Simulation summary

We ran r2SCAN on KPO3 in P2_1/c, #14 and found that its electron effective mass at 2° from [10−1] is 0.58 m_0 and its effective electron mass m*e (⊥ to that direction) is 0.53 m_0.

When Co2Ti3VP6O24 in P1, #1 is calculated with r²SCAN+U, the electron effective mass at 8° from [111] is 11 m_0 and the electron effective mass at 3° from [01−1] is 47 m_0.

We ran r2SCAN on Rb3IO5 in Cmcm, #63 and found that its electron effective mass along the a axis is 0.59 m_0, its electron mass parallel to the c-axis is 0.64 m_0 and its electron mass parallel to the b-axis is 0.65 m_0.

When Pt2RbO3 in R-3m, #166 is calculated with r2SCAN, the me* in the ab plane is 2.5 m_0 and the electron mass parallel to the c-axis is 4.4 m_0.

When Cu4Li2S3 in C2/m, #12 is calculated with r2SCAN, the me* at 2° from c is 0.56 m_0, the electron mass parallel to the b-axis is 2.7 m_0 and the effective mass of electrons at an angle of 2° to the normal of the (100) plane is 3.3 m_0.

When CaAsO2Br in P2_1/m, #11 is calculated with r2SCAN, the electron mass parallel to the b-axis is 0.40 m_0, the electron effective mass at 5° from [10−1] is 1.5 m_0 and the electron effective mass at 8° from [101] is 16 m_0.

When PaCrSiO6 in P-31c, #163 is calculated with r²SCAN+U, the me* in the ab plane is 4.5 m_0 and the electron mass parallel to the c-axis is 4.5 m_0.

We ran r2SCAN on VZnAgO4 in I-4, #82 and found that its me* in the ab plane is 2.1 m_0 and its electron mass parallel to the c-axis is 1.1 m_0.

We ran r²SCAN+rVV10 on ThTm3Rb3Te8 in R-3m, #166 and found that its me* in the ab plane is 0.64 m_0 and its electron mass parallel to the c-axis is 0.91 m_0.

We ran r²SCAN+U+rVV10 on Fe3O16P2 in P-1, #2 and found that its electron effective mass along the a axis is 4.8 m_0.

We ran r²SCAN+rVV10 on Au3CsSe2 in P-3m1, #164 and found that its me* in the ab plane is 0.35 m_0 and its electron mass parallel to the c-axis is 0.33 m_0.

We ran r2SCAN on Ca2NaAsO in P4/mmm, #123 and found that its me* in the ab plane is 0.52 m_0 and its electron mass parallel to the c-axis is 0.15 m_0.